## ISSb (F-43m)
r2SCAN+rVV10 results
D_calc: 4.48 g/cm³
cohesive energy per atom: 2.76 eV/atom
experiment: ISSb (phase not stated): density = 5.2 g/cm³ (X-ray)

## B2 VRu (Pm-3m), no spin
r2SCAN+rVV10 results
D_calc: 9.55 g/cm³
cohesive energy per atom: 6.09 eV/atom
D(E_F): 1.47 per eV per atom

## BaHgTiSe4 (I-4)
DFT-r2SCAN results
D_calc: 5.40 g/cm³
formation energy with respect to competing phases: 75 meV atom⁻¹
cohesive energy per atom: 3.73 eV/atom

## AsNbTiZr (Cmcm)
DFT-r2SCAN results
D_calc: 7.09 g/cm³
formation energy with respect to competing phases: 71 meV atom⁻¹
D(E_F): 0.70 per eV per atom

## Bi4Po3 (R-3m)
vdW-DF-cx results
D_calc: 9.83 g/cm³
formation energy with respect to competing phases: -24 meV atom⁻¹
D(E_F): 0.06 per eV per atom

## LiNb3P4 (R3m)
DFT-r2SCAN results
D_calc: 5.17 g/cm³
formation energy with respect to competing phases: 131 meV atom⁻¹
cohesive energy per atom: 5.15 eV/atom
D(E_F): 0.60 per eV per atom

## KLu2F7 (Cmmm)
DFT-r2SCAN results
D_calc: 5.40 g/cm³
formation energy with respect to competing phases: 33 meV atom⁻¹
cohesive energy per atom: 5.69 eV/atom

## NbZn2 (Fd-3m)
DFT-r2SCAN results
D_calc: 8.39 g/cm³
formation energy with respect to competing phases: -28 meV atom⁻¹
cohesive energy per atom: 3.34 eV/atom
D(E_F): 0.39 per eV per atom

## CaPdSr (Pnma)
DFT-r2SCAN results
D_calc: 4.35 g/cm³
formation energy with respect to competing phases: 14 meV atom⁻¹
cohesive energy per atom: 3.15 eV/atom
D(E_F): 0.41 per eV per atom

## Br4Cs2Pd (P4/mmm)
r2SCAN+rVV10 results
D_calc: 4.03 g/cm³
formation energy with respect to competing phases: 21 meV atom⁻¹
cohesive energy per atom: 3.07 eV/atom

## calcite-type BGaO3
DFT-r2SCAN results
D_calc: 4.98 g/cm³
formation energy with respect to competing phases: -28 meV atom⁻¹
cohesive energy per atom: 5.85 eV/atom

## BeCO3 (Ama2)
DFT-r2SCAN results
D_calc: 2.22 g/cm³
formation energy with respect to competing phases: 14 meV atom⁻¹
cohesive energy per atom: 6.03 eV/atom